Calculated properties

Task: estimate the r²SCAN result for Zr2Ni12P7 [P-6, no. 174].
Answer: net magnetization 0.0 μB/atom

Q: What does r2SCAN+DMFT at 600 K with a fixed double counting give for MnSn4 [I4/mmm, no. 139]?
A: The resistivity change with the assumed scattering rate scaled by 0.1 is 14 %, the S²σ (paramagnetic, DMFT, T = 600 K) is 0.7 μW/(cm K²) and the paramagnetic DMFT electronic thermal conductivity at 600 K is 20.3 W/m·K.

Q: What does r²SCAN give for orthorhombic perovskite YbVO3?
A: The bulk modulus B is 198 GPa.

Task: estimate the r²SCAN result for TiIrBe2 (211) [Fm-3m, no. 225].
Answer: E_surf 2.5 J/m2

Q: What does r²SCAN give for Sc6Ni2Al [Immm]?
A: The volume is 20 A^3/atom.

Task: estimate the HSE result for Mg2NbN3 [P21/c, no. 14].
Answer: calculated electronic band gap 2.4 eV

Task: estimate the r²SCAN result for Al6IrO12 [R-3].
Answer: theoretical density 5.29 g/cm3, decomposition energy (negative if stable) 153 meV per atom and crystal binding energy relative to isolated atoms 5.92 eV per atom

Task: estimate the AMSET (on r2SCAN's bands) result for InGaSnO5 [P2/m, no. 10].
Answer: electron mobility (μe) in the PD 175.2 cm²/(V s) and hole drift mobility in the photodiode 1.7 cm²/(V s)

Task: estimate the r2SCAN with the gap of HSE06, with independent particles result for CoAsS [Pmn21] (gap: HSE06).
Answer: layer thickness d (OD = 3, λ = 193 nm) 40 nm, real part of the film's complex refractive index at 193 nm 1.74 and Im(ñ) of the film at 193 nm 2.64

Task: estimate the G0W0 from r2SCAN result for Ag2Au3 [P4/m].
Answer: G0W0 electron lifetime at 2 eV 16.4 fs, inelastic mean free path (IMFP) of 2 eV electrons from G₀W₀ 23.2 nm, inelastic mean free path (IMFP) of 5 eV electrons from G₀W₀ 4.46 nm, τh at 2 eV (G₀W₀) 30.1 fs and inelastic mean free path (IMFP) of 2 eV holes from G₀W₀ 16.1 nm

Q: What does r²SCAN give for Sc3NiSi3 [C2/m, no. 12]?
A: The shear modulus G is 77 GPa and the Young's modulus (Y) is 191 GPa.

Q: What does r²SCAN give for TlMo6O17 [P-3m1]?
A: The reflectance difference between polarizations at 555 nm is 2 points.

Q: What does r2SCAN+DMFT at 600 K give for CaCoN [P42/mmc, no. 131] (double counting: following, bands: r2scan, kelvin: 600)?
A: The resistivity change with the assumed scattering rate scaled by 0.1 is 21 %, the S²σ (paramagnetic, DMFT, T = 600 K) is 0.3 μW/(cm K²) and the paramagnetic DMFT electronic thermal conductivity at 600 K is 8.9 W/m·K.

Task: estimate the AMSET without the carriers' screening of phonons (r2SCAN's bands fitted to HSE06's, with spin-orbit coupling) result for Ba2YInSe5 [Cmc21, no. 36].
Answer: hole mobility at 600 K (AMSET) 3 cm²/(V s), p-type PF_max (AMSET, 600 K) 2.2 μW/(cm K²), AMSET thermopower at 600 K for 10¹⁹ cm⁻³ hole doping 407 μV/K, ZT_max (p-type, T = 600 K, κph assumed) 0.13, μh (AMSET, 600 K, second-best axis) 2 cm²/(V s) and hole POP scattering rate at 600 K (undoped crystal) 446.7 per ps

Task: estimate the a model fitted to full electron-phonon transport (PBEsol, on bands fitted to HSE06's) result for ZnAl2GeN4 [I-42m].
Answer: highest direction-averaged hole power factor (PF), modeled by a fit to full matrix elements 30 μW/(cm K²) and peak directionally averaged thermoelectric power factor for electrons, predicted by a model fit to full matrix elements 17 μW/(cm K²)

Task: estimate the HSE result for ordered Mg0.25Hg0.5Zn0.25Te [I-4, no. 82].
Answer: calculated direct band gap 1.33 eV and calculated Eg (with SOC) 1.04 eV

Task: estimate the r2SCAN+rVV10 result for Sc3AlO6 [R-3, no. 148].
Answer: volume 11 A^3/atom

Q: What does r2SCAN+D4 give for Ce2PH4 [R-3m]?
A: The theoretical density is 5.67 g/cm3, the decomposition energy (negative if stable) is 32 meV per atom and the electronic density of states at the Fermi level N(EF) is 0.76 per eV per atom.

Q: What does r²SCAN give for full-Heusler Co2TiSi (331)?
A: The work function is 3.9 eV.

Q: What does GGA-PBEsol give for SrCu4Sn2 [I4/mcm, no. 140]?
A: The volume is 18 A^3/atom.

Task: estimate the revTPSS result for Ta2Co6B [Fm-3m, no. 225].
Answer: net magnetization 0.1 μB/atom

Task: estimate the r2SCAN+rVV10 result for YBi3Te6 (11-20) [R3m, no. 160].
Answer: E_surf 0.7 J/m2

Task: estimate the G0W0 from r2SCAN result for Pd2AgBi [Fm-3m, no. 225].
Answer: G0W0 electron lifetime at 2 eV 11.2 fs, inelastic mean free path (IMFP) of 2 eV electrons from G₀W₀ 6.2 nm, inelastic mean free path (IMFP) of 5 eV electrons from G₀W₀ 2.6 nm, τh at 2 eV (G₀W₀) 8.9 fs and inelastic mean free path (IMFP) of 2 eV holes from G₀W₀ 1.8 nm

Task: estimate the r²SCAN result for TiMo2C2 [C2/c, no. 15].
Answer: net magnetization 0.0 μB/atom